DFT results

As measured, Na2 O2 Zn1 (phase not stated) has a formation enthalpy of -188 kcal/mol, or -1.63 eV/atom (298 K). Calculations on Na2 O2 Zn1 (No. 72) (compare: structure) with DFT (LDA) yield a volume in the local-density approximation of 12.47 A^3/atom and an energy of formation ΔEf (DFT-LDA) of -1.559 eV per atom.